Pd interstitial migration in RhSi (Pnma) (axes b < a < c) was studied in r2SCAN meta-GGA, where its Bader charge on Pd at the saddle point equals -0.76 e, its local magnetic moment on Pd in the transition state equals 0 μB, its relaxation volume at the saddle point equals 19.6 Å^3, its minimum Pd-Si distance at the transition state equals 2.24 Å and its minimum Pd-Rh distance at the transition state equals 2.53 Å.